NbTa$_2$N$_3$ (Ima2, no. 46); PBEsol; compression modulus: 319 GPa
Cu4Zn2Si2Se7S (Pm); PBEsol; compression modulus: 75 GPa
HgZn2SeTe2 (Imm2); PET-MAD-S 1.6+D3(BJ) (machine-learned potential); compression modulus: 50 GPa
Ru$_3$V$_2$ (I4/mmm, no. 139); PET-OMat-S (machine-learned potential); compression modulus: 231 GPa